NH5VSe2O7 (P21/m)
functional: r2SCAN+U
ratio of bulk to shear moduli (K/G): 2.12
longitudinal acoustic velocity: 4.33 km s⁻¹
transverse wave speed cT: 2.33 km s⁻¹
average sound velocity: 2.60 km s⁻¹
θ_Debye: 356 K
minimum phonon thermal conductivity: 1.1 W m-1 K-1

CoNi2Zn (Cmmm)
functional: r2SCAN
cobalt electric field gradient (Vzz): -5.19 ×10²¹ V/m²
electric field gradient asymmetry η at the cobalt nucleus: 0.24
modulus of the cobalt nuclear quadrupole coupling e²Qq/h: 52.7 MHz
highest pure quadrupole resonance frequency of cobalt: 11.2 MHz
nickel electric field gradient (Vzz): 1.60 ×10²¹ V/m²
electric field gradient asymmetry η at the nickel nucleus: 0.17

C10H18O5 (C2)
functional: r2SCAN+rVV10 shifted to the HSE06 gap
zero-frequency electronic refractive index: 1.57
electronic part of the relative permittivity (εel): 2.46
real refractive index (589 nm): 1.58
birefringence Δn at long wavelengths: 0.034
Δn at 589 nm: 0.035
Abbe's number: 76

SrPd4As2 (Cmmm)
functional: r2SCAN
distance between the nearest palladium and arsenic atoms: 2.46 angstrom
distance between the nearest strontium and palladium atoms: 3.28 angstrom

cubic UNi2Sn
functional: r2SCAN
interband contribution to ε2 at 0.5 eV: 59
interband contribution to ε2 at 0.75 eV: 63
interband contribution to ε2 at 1 eV: 43
interband contribution to ε2 at 1.25 eV: 33
interband contribution to ε2 at 1.5 eV: 21
interband contribution to ε2 at 2 eV: 18

Ti3Mn3SiAs2 (P-62m)
functional: r2SCAN
average net Bader charge per Ti atom: 1.29 e
average net Bader charge per Mn atom: 0.23 e
average net Bader charge per Si atom: -1.27 e
average net Bader charge per As atom: -1.65 e

PtCu5Ga2 (Pbam)
functional: r2SCAN
density of states at the Fermi energy: 0.31 per eV per atom

Cu5Au5In2 (C2/m)
functional: r2SCAN
Cu 3d orbital occupancy per atom: 9.8
normalized first moment of the occupied Cu 3d projected density of states about EF: -2.67 eV
Au 5d orbital occupancy per atom: 9.7
normalized first moment of the occupied Au 5d projected density of states about EF: -5.02 eV
In 5s orbital occupancy per atom: 1.3
normalized first moment of the occupied In 5s projected density of states about EF: -6.28 eV